{"compound": "a single Y adatom on bare anatase TiO2(101)", "method": "r²SCAN+rVV10", "remark": "a lower site may have been missed; the adatom is metastable, as it's lower once it enters or rearranges the surface", "distance to the closest O atom at the energetically most favorable site [Å]": 2.10, "perpendicular height over the clean surface's highest atom, in the most favorable site [Å]": 0.74, "net atomic charge from Bader analysis at the most stable site [e]": 2.15, "absolute value of the Hirshfeld-projected spin moment on the adatom, most stable site [μ_B]": 0.00}
{"compound": "wurtzite GaN", "space_group": "P63mc", "system": "Mn on Ga's site next to interstitial F, charge -1, spin 2, about Cs symmetry, nucleus: Mn with 1 F at 1.82 Å and 4 N at 1.95 to 2.08 Å, part of the defect and with the most spin", "method": "r²SCAN on HSE06 geometries", "local spin population from Voronoi analysis [electrons]": 3.689}
{"compound": "La-substituted polar orthorhombic Hf0.75Zr0.25O2 with La on 12.5% of cation sites and 3.12% of the O sites vacant to compensate it", "system": "stress-free, one quasi-random Hf21Zr7La4O62 cell, lowest unconstrained path found for polarization reversal in 32 formula units", "method": "DFT-PBEsol", "remark": "not checked against measurements", "energy barrier for polarization reversal [meV per formula unit]": 77.8}
{"compound": "single Cr adatom on the Pd(100) surface", "method": "transition-state theory on r²SCAN+rVV10 with PBEsol's prefactor", "remark": "this method missed its lab check on barriers; the slab's magnetism may be an artefact", "rate constant k_hop(25 °C) per path, easiest direction [s⁻¹]": 10, "rate constant k_hop(100 °C) per path, easiest direction [s⁻¹]": 2300, "rate constant k_hop(250 °C) per path, easiest direction [s⁻¹]": 1e+06, "rate constant k_hop(400 °C) per path, easiest direction [s⁻¹]": 3.1e+07}
{"compound": "exit-channel complex of the gas-phase Nb(CH3)2F3 + Al(CH3)3 → Nb(CH3)3F2 + Al(CH3)2F ligand exchange", "system": "singlet", "method": "ωB97X-D3(BJ)", "r(Nb–F) of the scissile bond [Å]": 2.18, "niobium-fluorine bond order from Mayer analysis for the bond that the reaction breaks": 0.36, "r(Al–C) of the scissile bond [Å]": 3.55, "aluminum-carbon bond order from Mayer analysis for the bond that the reaction breaks": 0.00, "Nb-C bond distance (bond that forms during the reaction) [Å]": 2.14, "MBO of the Nb–C bond that forms in the reaction": 1.20}
{"compound": "GeO2 with an amorphous structure", "system": "reaction Ge-O + HBr → Ge-Br + H-O of one molecule with one Ge-O bond, at one 1.76 Å bond picked as typical, with the attacked Ge bonded to 4 O, and the leaving O to 2 Ge at an angle of 116° to the bond", "method": "r²SCAN+rVV10", "remark": "this method missed its lab check on reaction energies; a learned potential made the glass; the attacked bond doesn't fully break", "reaction energy relative to the gas-phase molecule and the pristine glass (negative = exothermic) [eV]": 0.41}
{"compound": "adsorbate-free hexagonal La2O3(0001)", "system": "C atom (in C5H7O2; bonded to O and 2 C; one of 2 alike) of reacted acetylacetone (enol) (split into C5H7O2 (on La) and H (on O)), coverage 0.83 per nm²", "method": "HSE06 ΔSCF on r²SCAN+rVV10 geometries", "remark": "its lab check passed, but had no case like this; other products may be lower; a little less sure, as it converged slowly", "C 1s binding energy (referenced to the vacuum level of the adsorbate-free surface, calibrated to one measured line) [eV]": 291.95}
{"compound": "ZnSnO3 with an amorphous structure", "system": "one Ne atom, at one cell's bottleneck, in a ring of 4 Sn, 1 Zn and 5 O atoms, centred 1.63 Å from the nearest atom of the undisturbed glass, closest contact Ne to O 2.20 Å", "method": "transition-state theory on r²SCAN+rVV10", "remark": "not checked against measurements; a learned potential made the glass; the energy may include a settling of the glass; uncertain by an order of magnitude or more; a real film may be far more permeable", "decadic logarithm of the gas permeability coefficient in mol·m⁻¹·s⁻¹·Pa⁻¹ for that cell at infinite dilution and 25 °C": -49.8, "decadic logarithm of the gas permeability coefficient in mol·m⁻¹·s⁻¹·Pa⁻¹ for that cell at infinite dilution and 200 °C": -36.5, "decadic logarithm of the gas permeability coefficient in mol·m⁻¹·s⁻¹·Pa⁻¹ for that cell at infinite dilution and 400 °C": -29.8}
{"compound": "luzonite Ga3AlAs4", "space_group": "P-43m", "system": "Ba on Ga's site, an ordered alloy", "method": "r²SCAN with HSE06 band edges", "remark": "this method missed its lab check", "upper limit of the stable charge-state range [e]": 1, "lowest thermodynamically stable charge state [e]": -1}
{"compound": "H-terminated Si(110) (one H per surface Si atom)", "system": "etch step (*Si)SiH3 + *Si-H → *Si-*Si + SiH4(g) (SiH4 leaving, with a neighbour's H; once the site has reacted with 2 H2), 1.25 nm² cell", "method": "RPBE//r²SCAN+rVV10", "remark": "not checked against measurements; may include the relief of strain in an etched pit", "ΔE_r with products still adsorbed [eV]": -0.63}
{"compound": "hydroxylated α-cristobalite SiO2(101) (single silanols, 4.9 OH/nm²)", "system": "band of the Hf-O stretch of OH bonded to Hf (mixed with the motion of the slab's own bonds; Hf-O stretch of O bonded to Hf and Si; 2 modes per cell) at the reacting site after the step O-Hf(C5H5)2Cl* + H2O → O-Hf(C5H5)2(OH)* + HCl (earlier: HfCp2Cl2 binds at O-H and loses Cl as HCl), 1.6 nm² cell", "method": "r²SCAN+rVV10", "remark": "not checked against measurements; the product may have lower forms; less sure, as it couples to atoms that were held", "infrared band strength per cell for out-of-plane polarisation [km/mol]": 11}
{"compound": "Ti5Si3", "space_group": "P63/mcm", "system": "Br_{i} defect, under 1 bar each of HBr and H2, if no compound forms", "method": "RPBE on rescaled r²SCAN geometries", "remark": "not checked against measurements", "base-10 logarithm of the solid solubility of bromine at 100 °C in atoms per matrix atom": -17.6, "base-10 logarithm of the solid solubility of bromine at 400 °C in atoms per matrix atom": -12.6, "base-10 logarithm of the solid solubility of bromine at 800 °C in atoms per matrix atom": -10.2}
{"compound": "interstitial oxygen in amorphous InGaZnO4 quenched at 270 K/ps", "system": "at a site where it rests at charge 0 as a peroxide ion, with O bonded to Zn at 1.94 Å, Zn at 1.98 Å, and O bonded to Zn at 1.93 Å, In at 2.15 Å", "method": "DFT-r2SCAN", "remark": "a learned potential made the glass; not checked against measurements, and a related check on crystals missed; the RPA puts such levels lower in energy; one site in one model; includes a lasting rearrangement of the glass", "(0/2−) charge transition level below the CBM [eV]": 0.74}
{"compound": "sapphire (Al2O3)", "system": "N_{O}-Mg_{Al}, charge +1, spin 1/2, about C1 symmetry, nucleus: Mg with 5 O at 1.85 to 2.22 Å and 1 N at 2.15 Å, part of the defect, 2.15 Å from the atom with the most spin", "method": "DFT-HSE06", "²⁵Mg NQCC [MHz]": -10.4, "η_Q": 0.14, "local spin population from Voronoi analysis [electrons]": 0.010, "PAW-sphere s spin population of the atom [electrons]": -0.001, "d contribution to the site's PAW-sphere spin magnetisation [electrons]": 0.003}
{"compound": "shorted capacitor of tetragonal (P4mm) PbZr0.5Ti0.5O3 (001) between Ru(0001) electrodes", "system": "11 cation planes thick, ending in PbO, ordered alloy, hcp Ru strained to fit the film, single domain", "method": "TASK on r²SCAN+rVV10 geometries", "remark": "not checked against measurements; an interface reacted", "electric field across the film thickness (negative when opposing the polarisation) [MV/cm]": 3.3}
{"compound": "Ni2Al3", "space_group": "P-3m1", "system": "W dissolved, rich limits set by the pure elements or spontaneous vacancies, ignoring other compounds", "method": "optB86b-vdW on r²SCAN geometries", "remark": "the same calculation in r2SCAN missed its lab check; this route is in doubt", "equilibrium E_a for Ni-vacancy-assisted diffusion from the ground-state site, Ni-rich [eV]": 5.69, "activation energy for Ni-vacancy-mediated diffusion at equilibrium under Al-rich conditions, referenced to the most stable site [eV]": 1.96}